We ran revTPSS on Ge₂SbPTe₆ [Pm, No. 6] (remark: doubtful: it includes the strain energy of another functional's geometry) and found that its ΔH_mix relative to GeSbTe₃ (P21/m) and GePTe₃ (P21/m) is 12.55 meV atom⁻¹.